r²SCAN+rVV10//rev-vdW-DF2 gives an adlayer of acac on Al-terminated Ni2Al3(10-11) (1.93 nm² cell, acac: acetylacetonate) (remark: not checked against measurements) an E_f/adsorbate (mean) at 0.5 per nm², gas references CH₄, H₂O and H₂ of 2.55 eV, an E_f/adsorbate (mean) at 1.0 per nm², gas references CH₄, H₂O and H₂ of 2.50 eV, an E_f/adsorbate (mean) at 1.6 per nm², gas references CH₄, H₂O and H₂ of 2.52 eV, an E_f/adsorbate (mean) at 2.1 per nm², gas references CH₄, H₂O and H₂ of 2.50 eV, an E_f/adsorbate (mean) at 2.6 per nm², gas references CH₄, H₂O and H₂ of 2.77 eV and an E_f/adsorbate (mean) at 3.1 per nm², gas references CH₄, H₂O and H₂ of 2.94 eV.
rev-vdW-DF2 gives atomic O adlayer on the Al/Cu-terminated θ-CuAl₂(101) surface (in-plane cell area 1.41 nm²) (remark: not checked against measurements; the surface itself rearranges; at best metastable in rev-vdW-DF2; may be far too high, as forms that rebuild the surface were set aside; the thin slab's top layer has slid) an adsorbate formation energy averaged over the layer, 14.9 nm⁻², with the chemical potential set by O₂(g) of -4.27 eV.